Simulation summary

TiNbCN in R3m; DFT (PBEsol) (remark: doubtful: it includes the strain energy of another functional's geometry); ΔHf -1.22 eV/atom
GaGe2SbTe5 in P3m1, neutral Ga-on-Ge antisite (site 1 of 2), 36-atom cell, from the pure elements; vdW-DF-cx (remark: doubtful: it includes the strain energy of another functional's geometry); E_f -0.21 eV
Ga2AlP3 in Imm2, (100) surface, 7.7 Å film; DFT (PBE); valence band maximum below the vacuum level 5.40 eV
orthorhombic PtSi in Pnma; DFT-LDA; density of states N(E) averaged over approximately EF ± 0.2 eV 0.221 states/eV per atom
rock-salt LuN(001), 7.0-Å-thick slab; DFT (PBEsol); CBM depth below vacuum 3.07 eV
In4AlAs5(010) in Cm, #8, 6.5-Å-thick slab; DFT (PBE); surface energy σ 0.53 J/m^2
In2GaAl2Sb5 in Cm, #8, tin substitutional on indium, substituted fraction x = 1/6; DFT (PBEsol); substitution energy E_sub 0.71 eV
PtAuSn4 in R-3m, #166, gallium substitutional on tin (10-fold site), substituted fraction x = 1/16; DFT (PBE); lattice parameter along the a axis 4.679 Å; lattice constant c 23.14 Å; mean dopant-site bond length (CN = 10) 3.059 Å; change in cell volume per atom -1.453 %
GeSi2N4(010) in P21/m, #11, 7.4-Å-thick slab; DFT (PBEsol) (remark: doubtful: it includes the strain energy of another functional's geometry); surface energy σ 2.66 J/m^2
LiYGa4(11-20) in P-6m2, #187, 8.7-Å-thick slab; r2SCAN meta-GGA; density of states N(E) averaged over approximately EF ± 0.2 eV 0.523 states/eV per atom
Fe2PtPd(110) in Pmmm, #47, 4.3-Å-thick slab; DFT (PBEsol); density of states N(E) averaged over approximately EF ± 0.2 eV 0.896 states/eV per atom; degree of spin polarisation around EF -63.97 %; largest local spin magnetic moment μ_spin 2.969 μ_B
NbVN2(11-20) in P3m1, #156, 6.1-Å-thick slab; WC; CBM depth below vacuum 4.01 eV